First-principles data

the hafnium tungsten carbide HfWC2 [R-3m] was studied in DFT-PBE, where its density of states N(E) averaged over approximately E_F ± 0.4 eV equals 0.283 states/eV per atom.

the tin silicide SnSi2 [C2/m] (uniaxially strained by +2% along [001]) was studied in DFT-PBE, where its density of states N(E) averaged over approximately E_F ± 0.4 eV equals 0.169 states/eV per atom, its E_strained − E_unstrained equals 2.626 meV/atom and its uniaxial tensile stress (negative in compression) equals 1.568 GPa.

Within rSCAN, intermetallic NbWAl10 [R-3] (uniaxially strained by +2% along [0001]) is found to have a density of states N(E) averaged over approximately E_F ± 0.4 eV of 0.211 states/eV per atom.

Within PBE+D3(BJ), the cadmium phosphide CdP2 [Pa-3] is found to have a density of states N(E) averaged over approximately E_F ± 0.4 eV of 0.474 states/eV per atom.

Within DFT-r2SCAN, TiHf2NbO8 [P2] (remark: doubtful: the average over energy may be far from the value at the Fermi level itself, and can even change the other way) is found to have a density of states N(E) averaged over approximately E_F ± 0.4 eV of 0.230 states/eV per atom and a spin polarization near the Fermi level of 81.35 %.

NbW3Se8 [Pmm2] (-3% biaxial strain in the (010) plane) was studied in GFN1-xTB (tight binding), where its density of states N(E) averaged over approximately E_F ± 0.4 eV equals 0.328 states/eV per atom, its E_strained − E_unstrained equals 19.15 meV/atom and its average in-plane normal stress (+ tensile, − compressive) equals -5.621 GPa.

ordered Mg0.5Zn0.5 [P6_3/mmc] (+2% equibiaxial strain in (0001)) was studied in DFT-PBEsol, where its density of states N(E) averaged over approximately E_F ± 0.4 eV equals 0.310 states/eV per atom and its average in-plane normal stress (+ tensile, − compressive) equals 1.893 GPa.

Within RPBE, Ti7TaSiC3 [Cm] (+1.5% shear deformation between [001] and [010]) is found to have a density of states N(E) averaged over approximately E_F ± 0.4 eV of 0.704 states/eV per atom.